Computed values

With DFT (r2SCAN), we obtain for strontium tin vanadium oxide (SrSnV2O8) [P-3m1] (-4.5% isotropic strain within the (11-20) plane) a cell length a of 5.437 Å, a length of lattice vector c of 6.565 Å, a mass per unit volume of 4.141 g/cc, a mean distance to the closest neighbouring atom of 1.783 Å, a min. O–1NN distance of 1.629 Å and a first-shell O bond distance (max.) of 1.734 Å.
Calculations on the Mo-Ni compound MoNi3 [P6_3/mmc] with MACE-MPA-0 (machine-learned potential) yield a G_H of 87.54 GPa, a Hill Young's modulus E_H of 229.9 GPa, a ΔE (vs. I4/mmm phase) of 20.51 meV per atom, a Poisson's ratio from the Hill-averaged bulk and shear moduli of 0.313, a speed of sound (longitudinal, polycrystalline) of 5.853 km/s and a v_t (polycrystal) of 3.052 km/s.
With DFT (r2SCAN), we obtain for the Ba-Zn-Ni compound BaZn2Ni [R-3m] a DOS near E_F (about ±0.2 eV) of 0.629 states/eV per atom, a ⟨v_F⟩ of 4.706 10⁵ m/s, an orientationally averaged unscreened plasma frequency of 4.573 eV, an unscreened plasma energy in the basal plane of 5.330 eV, an ω_p ∥ c of 2.433 eV and a directionally averaged resistivity–mean free path product of 14.50 10⁻¹⁶ Ω m².
Calculations on magnesium aluminum selenide (MgAl2Se4) [I422] with DFT (PBEsol) yield a hole eff. mass (directional harmonic avg.) of 0.673 m₀.
Calculations on TaW2CN2 [Amm2] with PET-OMAD-S (machine-learned potential) yield a G_H of 188.9 GPa, a Hill Young's modulus E_H of 480.3 GPa, a Poisson's ratio from the Hill-averaged bulk and shear moduli of 0.271, a speed of sound (longitudinal, polycrystalline) of 6.194 km/s, a v_t (polycrystal) of 3.471 km/s and a Debye temperature from elastic constants of 527.1 K.
With PET-MAD-S 1.6 (machine-learned potential), we obtain for lithium lutetium telluride (LiLuTe2) [R-3m] a minimum optical phonon frequency ω_min at the Γ point (imaginary modes negative) of 94.53 cm⁻¹.
Calculations on C5As4 [R3c] with PBEsol+D3(BJ) yield a hole eff. mass (directional harmonic avg.) of 1.063 m₀.
With DFT (PBEsol), we obtain for cubic lithium antimonide (+3.6% shear, axes [110] and [001]) a minimum optical phonon frequency ω_min at the Γ point (imaginary modes negative) of 159.9 cm⁻¹.